{"compound": "Sr₂CaF₆", "space_group": "Immm", "method": "r²SCAN+rVV10", "elastic shear modulus [GPa]": 38, "Young's modulus [GPa]": 98}
{"compound": "LuBi3O6", "space_group": "P21/m", "method": "r²SCAN+U", "elastic shear modulus [GPa]": 16, "Young's modulus [GPa]": 42}
{"compound": "In₂SiSe₃", "space_group": "P-1", "method": "r²SCAN+rVV10", "elastic shear modulus [GPa]": 10, "Young's modulus [GPa]": 25}
{"compound": "Th₃As", "space_group": "Pbcm", "method": "r2SCAN meta-GGA", "elastic shear modulus [GPa]": 30, "Young's modulus [GPa]": 79}
{"compound": "U3V2O11(SeO4)3", "space_group": "C2", "method": "r²SCAN+rVV10", "elastic shear modulus [GPa]": 16, "Young's modulus [GPa]": 39}
{"compound": "Co₈OsO₄(SO₄)₇", "space_group": "Pm", "method": "r²SCAN+U", "elastic shear modulus [GPa]": 34, "Young's modulus [GPa]": 88}
{"compound": "Sr4CaMgAl4N8", "space_group": "C2", "method": "r2SCAN meta-GGA", "elastic shear modulus [GPa]": 56, "Young's modulus [GPa]": 142}
{"compound": "HfZr₂Ni₂", "space_group": "C2/m", "method": "r2SCAN meta-GGA", "elastic shear modulus [GPa]": 41, "Young's modulus [GPa]": 110}